Compound & Symmetry & Theory & Result & measured \\
\hline
Pb₃CdTe₂S₂ & Pmmm, orthorhombic & DFT-PBEsol & enthalpy of formation -0.32 eV/atom & - \\
fcc gold & - & DFT-r2SCAN & electron-phonon coupling parameter 0.211; electron mean free path λ (300 K) 30.60 nm & electron–phonon coupling constant 0.13 (femtosecond pump-probe reflectivity) \\
CsK₂OCl & P4/mbm, tetragonal & DFT-HSE06 & calculated minimum direct band gap 1.931 eV & - \\
KLi2PO3S & Cm & DFT-PBEsol & Debye temperature Θ_D from the average sound velocity 430.7 K & - \\